Computed values

[DFT-PBEsol] ReSSe, sheet: lowest optical phonon at the zone centre (negative if imaginary) = 152.2 cm⁻¹
[CHGNet 0.3.0 (machine-learned potential)] C15 NaPt₂ [Fd3̄m, no. 227]: lowest optical phonon at the zone centre (negative if imaginary) = 56.92 cm⁻¹
[DFT-PBEsol] InMnH₃ [R3m, no. 160]: lowest optical phonon at the zone centre (negative if imaginary) = 92.26 cm⁻¹
[DFT (LDA)] thallium(I) iodide (TlI), isolated sheet, biaxial strain ε∥ = +3%: lowest optical phonon at the zone centre (negative if imaginary) = 19.35 cm⁻¹